According to transition-state theory on optB88-vdW//r²SCAN+rVV10 (no better than guessing on published processes), the initial uptake of tricarbonyl(trimethylenemethane)ruthenium after the inhibitor (dimethylamino)trimethylsilane (100 Pa; a full layer wherever it stays) on TiN(111), with a full layer of F in the places of the next N versus amorphous SiO2 with 4.1 OH per nm² (under 10 Pa of precursor) (remark: r2SCAN+rVV10 missed its lab check on sticking probabilities; first steps on ideal surfaces, not a film's selectivity; one patch of a glass that a learned potential made; the limits are for a further step that takes 1 s or no time; the reference surface relaxed to a lower form; the slab has a lower form; this approach missed its lab check on selectivity; uptake on F-covered TiN may be too high; uptake on SiO2 is rough) has a lower limit of log10 of the uptake rate on F-covered TiN over that on SiO2 (150 °C) of 13.0, a lower limit of log10 of the uptake rate on F-covered TiN over that on SiO2 (250 °C) of 11.0, a upper limit of log10 of the uptake rate on F-covered TiN over that on SiO2 (150 °C) of 17.5 and a upper limit of log10 of the uptake rate on F-covered TiN over that on SiO2 (250 °C) of 15.7.